Calculations on barium zinc platinum oxide (Ba3ZnPtO6) (R-3c) with r2SCAN yield an average partial charge on barium by Bader partitioning of 1.55 e, an average partial charge on zinc by Bader partitioning of 1.26 e, an average partial charge on platinum by Bader partitioning of 1.45 e and an average partial charge on oxygen by Bader partitioning of -1.23 e.

Calculations on Na2CaVO9P2 (Pnma) with r²SCAN+U yield an average partial charge on sodium by Bader partitioning of 0.89 e, an average partial charge on calcium by Bader partitioning of 1.67 e, an average partial charge on vanadium by Bader partitioning of 2.20 e, an average partial charge on phosphorus by Bader partitioning of 3.87 e and an average partial charge on oxygen by Bader partitioning of -1.49 e.